Calculated properties

Q: What does vdW-DF2 give for AlMe2(OiPr) adsorbed on bare RuAl(110) (coverage 1.00 per nm², reacted: split into AlC4H10O (on Al and Ru) and CH3 (on Ru), 1 Al-C bond opened) (remark: the same calculation in r2SCAN+rVV10 missed its lab check; counts from the monomer, though the vapour can be largely dimers; other products may be lower)?
A: The reactive adsorption energy from the gas (negative if exothermic) is -1.39 eV.

Q: What does LAK on r2SCAN geometries give for an In atom (bonded to 5 O; 2.93 Å from the defect) at an O vacancy (charge 0; the missing O was bonded to 1 In, 1 Ga and 2 Zn; nearest metals Zn at 1.5 Å, Ga at 2.0 Å, Zn at 2.3 Å, In at 2.9 Å and Ga at 3.3 Å) in amorphous InGaZnO4 (a-InGaZnO4) (remark: such values missed their lab check, which had only other elements; a learned potential made the glass)?
A: The quadrupole coupling C_Q of ¹¹⁵In is 228 MHz.

Q: What does HSE06-D3(BJ)//r2SCAN+rVV10 give for the reaction Mo(CO)6 → Mo(CO)5* + CO at a full inhibitor layer of methanesulfonic acid (bound by MeSO3H + OH* → CH3SO3* + H2O; 3.4 per nm²), less one molecule per cell, on amorphous SiO2 with 4.1 OH per nm² (1.45 nm² cell) (remark: not checked against measurements; one patch of a glass that a learned potential made; the slab has a lower form)?
A: The transition-state energy (relative to the separated reactants) is 0.49 eV, the activation barrier (from the adsorbed state) is 1.45 eV, the shift of the transition-state energy by the inhibitor (inhibited less uninhibited surface, each at its best site) is 0.24 eV, the reaction energy (from the separated reactants to the adsorbed products) is 0.44 eV and the reaction energy (from the separated reactants to the separated products) is 0.71 eV.

Task: estimate the scalar-relativistic PBE0 result for an isolated pair of neutral Ar and Xe atoms (lowest electronic state found, relative to the separate atoms) (remark: the same calculation in r2SCAN missed its lab check on noble gases' repulsion below 80 eV).
Answer: interaction energy (3.25 Å apart) 0.149 eV, interaction energy (3.5 Å apart) 0.054 eV and interaction energy (3.75 Å apart) 0.016 eV

Task: estimate the rev-vdW-DF2 result for Se-site Te in free-standing 1T-HfSe2 single layer (remark: a lower bound, as the guest's own compounds aren't counted; not checked against measurements).
Answer: formation energy when neutral (Hf-rich, with Te from solid Te) -1.07 eV and formation energy when neutral (Se-rich, with Te from solid Te) 0.84 eV

Task: estimate the ωB97M-V//ωB97X-D3(BJ) result for the splitting of a free, rearranged CBr3I⁺ ion into neutral CBr3 and a singly charged iodine cation (remark: not checked against measurements; the ion is at best metastable).
Answer: dissociation energy at 0 K 2.43 eV

Q: What does a collision-limit estimate on r2SCAN-D4//PBE0-D3(BJ) give for the gas-phase reaction ScCl2(OMe) → ScCl2 + OMe (remark: not checked against measurements)?
A: The log10 of an upper bound on the high-pressure rate constant in s⁻¹ (200 °C) is -34.6, the log10 of an upper bound on the high-pressure rate constant in s⁻¹ (300 °C) is -25.4 and the log10 of an upper bound on the high-pressure rate constant in s⁻¹ (400 °C) is -19.0.

Task: estimate the CCSD(T)//ωB97X-D3(BJ) result for gaseous VOBr2 (name: dibromooxovanadium) (remark: not checked against measurements).
Answer: vertical electron affinity 2.51 eV, adiabatic electron affinity 2.85 eV and anion vertical detachment energy 3.13 eV